cubic Mg2WFe in F-43m by r2SCAN -> formation enthalpy 0.52 eV per atom
monoclinic LaCo2As3 in P21 by r²SCAN+rVV10 -> formation enthalpy -0.69 eV per atom
triclinic PtWCl6 in P-1 by r²SCAN+rVV10 -> formation enthalpy -0.89 eV per atom
monoclinic C5H4 in Cm by rev-vdW-DF2 -> formation enthalpy -0.07 eV per atom
monoclinic Zn3MnVN4 in Cm by r2SCAN -> formation enthalpy -0.46 eV per atom
Cu3AlP2 in Pna21 by r²SCAN+rVV10 -> formation enthalpy -0.19 eV per atom
rhombohedral YMg3N3 in R-3m by r2SCAN -> formation enthalpy -1.17 eV per atom
orthorhombic CaMo in Cmcm by r2SCAN -> formation enthalpy 0.07 eV per atom
orthorhombic Li6TiSi in Pmmn by r2SCAN -> formation enthalpy -0.17 eV per atom
orthorhombic Co2Ru5 in Cmcm by r2SCAN -> formation enthalpy 0.03 eV per atom
AgTiO2 in C2/m by r²SCAN+U -> formation enthalpy -2.42 eV per atom
Cu2Mo3TeS4 in P6/mmm by r2SCAN -> formation enthalpy -0.20 eV per atom
cubic Sc6ZnGaC2 in Fm-3m by r2SCAN -> formation enthalpy -0.64 eV per atom
monoclinic Cu2CdSnTe3Se in Cm by r²SCAN+rVV10 -> formation enthalpy -0.28 eV per atom
orthorhombic Cr2HfGeSe6 in Fdd2 by r2SCAN -> formation enthalpy -0.87 eV per atom
orthorhombic Ba2Bi2OSe4 in P212121 by r2SCAN -> formation enthalpy -1.51 eV per atom
Mg3B2I12 in P-3 by r2SCAN -> formation enthalpy -0.70 eV per atom
GdNiO3 in Pnma by r2SCAN -> formation enthalpy -2.46 eV per atom
Zn3WO6 in Pbca by r2SCAN -> formation enthalpy -1.89 eV per atom
W4Tc in I4/m by revTPSS -> formation enthalpy 0.04 eV per atom
rhombohedral arsenious sulfide (As2S3) in R3c, treated as non-magnetic by r²SCAN+rVV10 -> formation enthalpy -0.15 eV per atom; vs experimental value: As2S3 (orpiment, P21/c): formation enthalpy = -91.6 kJ/mol (298.15 K)
RhOSe in Iba2 by r²SCAN+rVV10 -> formation enthalpy -0.68 eV per atom
Cr4Tc2NiAl2B6 in Cmmm by r2SCAN -> formation enthalpy -0.48 eV per atom
monoclinic Mg3HfO5 in C2/m by r2SCAN -> formation enthalpy -3.14 eV per atom